DFT results

formula & space group & system & theory & result \\
\hline
Rh2Ni3 & I4/mmm & - & SOGGA & density of states within about 0.2 eV of the Fermi level 1.905 states/eV per atom; spin polarisation near the Fermi level -12.73 %; largest spin moment on one atom 0.373 μB \\
TaMoAuPt & Pmmm, No. 47 & lattice parameters set to TaMoRhPt values & r²SCAN+rVV10 & density of states within about 0.2 eV of the Fermi level 0.907 states/eV per atom; mean Fermi velocity 3.670 10⁵ m/s \\
Pt$_{2}$S$_{3}$Te & P3m1, No. 156 & ε$_{biax}$ = -1.5% in the (0001) plane & SCAN & density of states within about 0.2 eV of the Fermi level 0.109 states/eV per atom \\
CrB-type YCo & - & - & LDA & density of states within about 0.2 eV of the Fermi level 1.090 states/eV per atom; mean Fermi velocity 1.724 10⁵ m/s \\
ZrVB$_{4}$ & Immm, No. 71 & lattice parameters set to TaVB$_{4}$ values & PBEsol & density of states within about 0.2 eV of the Fermi level 0.304 states/eV per atom; Drude plasma energy (mean over directions) 5.517 eV; resistivity times mean free path, ρλ (mean over directions) 9.916 10⁻¹⁶ Ω m² \\
CoPt8 & I4/mmm & - & PBEsol+SOC & density of states within about 0.2 eV of the Fermi level 1.417 states/eV per atom; largest spin moment on one atom 2.049 μB; largest orbital moment on one atom, in size 0.048 μB \\
NbMo & Pm$\bar{3}$m, No. 221 & - & r2SCAN & density of states within about 0.2 eV of the Fermi level 0.566 states/eV per atom; mean Fermi velocity 8.570 10⁵ m/s \\
CaZnAl$_{4}$ & F$\bar{4}$3m, No. 216 & lattice parameters set to CaMgAl$_{4}$ values & HSE06 & density of states within about 0.2 eV of the Fermi level 0.449 states/eV per atom \\
Ta2CrFe & Fm-3m & +2% biaxial strain in the (001) plane & PBEsol & density of states within about 0.2 eV of the Fermi level 0.532 states/eV per atom; mean Fermi velocity 2.809 10⁵ m/s; energy relative to the unstrained cell 17.96 meV/atom; mean in-plane stress, positive in tension 9.911 GPa \\
TiMoNbIr & F$\bar{4}$3m, No. 216 & - & TASK & density of states within about 0.2 eV of the Fermi level 0.539 states/eV per atom; mean Fermi velocity 3.181 10⁵ m/s \\
ScAgCd$_{2}$ & Fm$\bar{3}$m, No. 225 & +1.6% (111) biaxial strain, out-of-plane dimension fixed & PBEsol & density of states within about 0.2 eV of the Fermi level 0.453 states/eV per atom; mean Fermi velocity 5.619 10⁵ m/s; energy relative to the unstrained cell 6.122 meV/atom; mean in-plane stress, positive in tension 3.086 GPa \\
SnGe$_{5}$ & P3m1, No. 156 & at a pressure of 1.5 GPa & MS-B86bl & density of states within about 0.2 eV of the Fermi level 0.039 states/eV per atom \\
ZrMoSe3Te & P3m1 & +1% biaxial strain in the (0001) plane & GW (G0W0 from PBE) & density of states within about 0.2 eV of the Fermi level 0.297 states/eV per atom \\
Sc$_{2}$NiAs & Amm2, No. 38 & ε$_{biax}$ = -3% in the (001) plane & PBEsol & density of states within about 0.2 eV of the Fermi level 0.683 states/eV per atom; mean Fermi velocity 2.637 10⁵ m/s; energy relative to the unstrained cell 22.37 meV/atom; mean in-plane stress, positive in tension -7.266 GPa \\
T′-La2CuO4 & I4/mmm & +1% biaxial strain in the (110) plane & LDA & density of states within about 0.2 eV of the Fermi level 0.159 states/eV per atom; energy relative to the unstrained cell 2.535 meV/atom; mean in-plane stress, positive in tension 2.919 GPa \\
TiRhAu & C2/c, No. 15 & lattice parameters set to TiRhCu values & HSE06 & density of states within about 0.2 eV of the Fermi level 0.232 states/eV per atom \\
BaAg$_{3}$Si & I4mm, No. 107 & - & r2SCAN & density of states within about 0.2 eV of the Fermi level 0.356 states/eV per atom \\
IrPtCu$_{2}$Al$_{4}$ & Cmm2, No. 35 & - & r2SCAN & density of states within about 0.2 eV of the Fermi level 0.261 states/eV per atom \\
ZrHfS$_{3}$Te & P3m1, No. 156 & +1% (0001) biaxial strain, out-of-plane dimension fixed & OFR2 & density of states within about 0.2 eV of the Fermi level 0.223 states/eV per atom \\
Ga$_{3}$In$_{2}$P$_{4}$Sb & Imm2, No. 44 & - & optB88-vdW & density of states within about 0.2 eV of the Fermi level 0.034 states/eV per atom \\
NbZrMo$_{4}$ & F$\bar{4}$3m, No. 216 & - & r2SCAN & density of states within about 0.2 eV of the Fermi level 0.615 states/eV per atom \\
NiCu$_{2}$Al & P4/mmm, No. 123 & - & TM & density of states within about 0.2 eV of the Fermi level 0.465 states/eV per atom; mean Fermi velocity 5.535 10⁵ m/s \\
Sc$_{3}$CoAu$_{2}$ & P4/mmm, No. 123 & lattice parameters set to Sc$_{3}$CoPd$_{2}$ values & BLYP & density of states within about 0.2 eV of the Fermi level 0.847 states/eV per atom \\
Ca$_{3}$ZnO & Pm$\bar{3}$m, No. 221 & - & r2SCAN & density of states within about 0.2 eV of the Fermi level 0.555 states/eV per atom; Drude plasma energy (mean over directions) 4.019 eV; resistivity times mean free path, ρλ (mean over directions) 16.48 10⁻¹⁶ Ω m² \\
ZrFe5 & F-43m & at 5 GPa & OFR2 & density of states within about 0.2 eV of the Fermi level 0.640 states/eV per atom; spin polarisation near the Fermi level -19.12 %; largest spin moment on one atom 2.916 μB \\
Hf2WPd & P4/mmm & - & LDA+SOC & density of states within about 0.2 eV of the Fermi level 0.687 states/eV per atom; mean Fermi velocity 3.916 10⁵ m/s \\
V$_{2}$CrFe & Fm$\bar{3}$m, No. 225 & - & PBEsol & density of states within about 0.2 eV of the Fermi level 0.503 states/eV per atom; mean Fermi velocity 2.770 10⁵ m/s \\
Ta$_{6}$MoRh & Cmmm, No. 65 & lattice parameters set to V$_{6}$MoRh values & r²SCAN+SOC & density of states within about 0.2 eV of the Fermi level 0.435 states/eV per atom \\
Ta$_{5}$V & P4/mmm, No. 123 & ε_[110] = -3%, uniaxial & r²SCAN+D3(BJ)-ATM & density of states within about 0.2 eV of the Fermi level 1.390 states/eV per atom; energy relative to the unstrained cell 7.979 meV/atom; uniaxial stress, positive in tension -4.882 GPa \\
CuAuSn & I4/mmm, No. 139 & ε$_{biax}$ = +1% in the (001) plane & LDA & density of states within about 0.2 eV of the Fermi level 0.306 states/eV per atom \\
Y$_{3}$AgAl$_{5}$ & P$\bar{6}$2m, No. 189 & - & r2SCAN & density of states within about 0.2 eV of the Fermi level 0.352 states/eV per atom \\
MoIr3 & P63/mmc & +0.75% biaxial strain in the (0001) plane & LDA & density of states within about 0.2 eV of the Fermi level 0.566 states/eV per atom \\